Crystal  Space group  Case  Theory  Remark  Result
InH2F  P4/mmm  -  PBE+D3  -  density of states within about 0.2 eV of the Fermi level 0.067 states/eV per atom
Sr$_2$TiIrO$_6$  No. 87  -  r²SCAN  -  density of states within about 0.2 eV of the Fermi level 0.449 states/eV per atom
Cd5SeTe4  I4/mmm  -  r²SCAN  -  density of states within about 0.2 eV of the Fermi level 0.292 states/eV per atom
NiSi2  Fm-3m  -2% uniaxial strain along [111]  DFT-LDA  -  density of states within about 0.2 eV of the Fermi level 0.290 states/eV per atom; mean Fermi velocity 6.532 10⁵ m/s; energy relative to the unstrained cell 3.698 meV/atom; uniaxial stress, positive in tension -4.750 GPa
AuIn$_3$  No. 139  -  GGA-PBEsol  -  density of states within about 0.2 eV of the Fermi level 0.455 states/eV per atom; mean Fermi velocity 12.64 10⁵ m/s
Fe$_2$Co$_3$Ni$_3$  No. 47  (001) biaxial strain, ε = +4.5%  DFT-LDA  -  density of states within about 0.2 eV of the Fermi level 0.958 states/eV per atom; spin polarisation near the Fermi level -60.63 %; largest spin moment on one atom 2.672 μB
Sc$_2$ZnSi  No. 123  pressure: 6 GPa  DFT-LDA  -  density of states within about 0.2 eV of the Fermi level 0.598 states/eV per atom; mean Fermi velocity 2.876 10⁵ m/s
Li$_2$SrGa$_2$  No. 139  (001) biaxial strain, ε = +3%  SCAN  -  density of states within about 0.2 eV of the Fermi level 0.302 states/eV per atom; energy relative to the unstrained cell 6.560 meV/atom; mean in-plane stress, positive in tension 1.623 GPa
NbVP2  Imm2  -3% biaxial strain in the (001) plane  GGA-PBEsol  -  density of states within about 0.2 eV of the Fermi level 0.284 states/eV per atom; mean Fermi velocity 2.715 10⁵ m/s
Ru$_2$CoNiAl$_4$  No. 166  uniaxially strained by +3.6% along [0001]  GGA-PBEsol  -  density of states within about 0.2 eV of the Fermi level 0.228 states/eV per atom
AlNiCu  P3m1  -  r²SCAN  -  density of states within about 0.2 eV of the Fermi level 0.509 states/eV per atom
Mg$_2$Cd$_2$SeTe$_3$  No. 47  -  r²SCAN  doubtful  density of states within about 0.2 eV of the Fermi level 0.136 states/eV per atom
BaSrCuO$_3$  No. 44  -2.25% (001) biaxial strain, out-of-plane dimension fixed  GGA-PBEsol  -  density of states within about 0.2 eV of the Fermi level 0.118 states/eV per atom; energy relative to the unstrained cell 12.28 meV/atom; mean in-plane stress, positive in tension -5.654 GPa
NbW$_2$CN$_2$  No. 187  (0001) biaxial strain, ε = -1.6%  GGA-PBE  -  density of states within about 0.2 eV of the Fermi level 0.287 states/eV per atom
HfZr$_2$VN$_4$  No. 99  (001) biaxial strain, ε = +1%  GGA-PBE  -  density of states within about 0.2 eV of the Fermi level 0.490 states/eV per atom; spin polarisation near the Fermi level 33.80 %; largest spin moment on one atom 1.637 μB; energy relative to the unstrained cell 3.677 meV/atom; mean in-plane stress, positive in tension 5.301 GPa
SiSn  No. 8  (001) biaxial strain, ε = +1.5%  GGA-PBEsol  doubtful: the average over energy may be far from the value at the Fermi level itself, and can even change the other way  density of states within about 0.2 eV of the Fermi level 0.077 states/eV per atom